compound & space group & theory & EFG V_zz (Tl) [×10²¹ V/m²] & asymmetry parameter of the electric field gradient at Tl & EFG V_zz (U) [×10²¹ V/m²] & asymmetry parameter of the electric field gradient at U & EFG V_zz (P) [×10²¹ V/m²] & asymmetry parameter of the electric field gradient at P \\
\hline
Tl₄UO₂(PO₄)₂ & P4₂/nmc & r2SCAN & 2.00 & 0.10 & 83.6 & 0.00 & -2.78 & 0.94 \\